{"compound": "intermetallic MgIn5Ga2", "space_group": "#139", "method": "DFT (r2SCAN)", "In 5s orbital occupancy per atom": 1.3, "occupied In 5s band center relative to the Fermi level [eV]": -4.86, "In 5p orbital occupancy per atom": 1.9, "occupied In 5p band center relative to the Fermi level [eV]": -3.56, "Ga 4s orbital occupancy per atom": 1.4, "occupied Ga 4s band center relative to the Fermi level [eV]": -4.96}
{"compound": "Cs2PuO5", "space_group": "P4/mmm", "method": "r²SCAN+rVV10", "O 2p orbital occupancy per atom": 4.5, "centroid of the occupied O 2p PDOS (E_VBM = 0) [eV]": -2.26}